At the HSE06@PBE level, the (110) surface of Si3C2Ge (C2221) (9.1 Å film) shows an electron affinity of 3.9 eV.

According to HSE06, beta-BiKS2 (11-20) (t_film = 10.4 Å) has an electron affinity of 3.0 eV.